{"compound": "ZnBeVBO₆", "space_group": "#5", "method": "DFT-r2SCAN", "total magnetic moment per atom [μ_B/atom]": 0.0}
{"compound": "AgSi₂P₃", "space_group": "#36", "method": "HSEsol", "total magnetic moment per atom [μ_B/atom]": 0.0}
{"compound": "strontium bromate", "space_group": "#4", "method": "DFT-r2SCAN", "total magnetic moment per atom [μ_B/atom]": 0.0}
{"compound": "Li2Ag4Te3", "space_group": "P-3m1", "method": "r2SCAN+rVV10", "total magnetic moment per atom [μ_B/atom]": 0.0}